Simulation summary

α-cristobalite SiO2(101) with 4.9 single silanols per nm², reaction O-WF5* + H2O + H2O → O-WF4(OH)* + HF + H2O (co-reactant's ligand exchange; following O-H* + WF6 → O-WF5* + HF; the grafted W is bonded to one O of the surface), 1.63 nm² cell
functional: RPBE//r²SCAN+rVV10
remark: r2SCAN+rVV10 missed its lab check on barriers
E_act, greatest rise from an energy minimum to a first-order saddle point: 1.32 eV
energy of the transition state above the separated reactants: 0.58 eV
ΔE‡_rev, largest rise from a minimum to a saddle: 1.21 eV